Computed values

Calculations on the (10-11) face of IrCo (space group #166) (d_slab = 9.1 Å) with PET-OMat-S (machine-learned potential) (remark: doubtful: the cells may differ in a second way, such as a distortion that only some of them made, so their differences needn't come from the stated change) yield a specific surface energy of 2.31 J/m².
Calculations on the (11-20) surface of In5AsSb4 (space group R-3m) (6.3 Å film) with r²SCAN (remark: doubtful: it includes the strain energy of another functional's geometry) yield a specific surface energy of 0.48 J/m².